Crystal  Theory  Remark  Electron barrier [eV]  Hole barrier [eV]
InSe(0001) (P-6m2) covered by monoclinic CuAl(001)  r2SCAN+rVV10 with HSE06 band edges  this method failed a lab check: a barrier's change between two metals on one substrate  -0.195  1.30
Co on SiGe(001)  r2SCAN with HSE06 band edges  -  0.669  0.365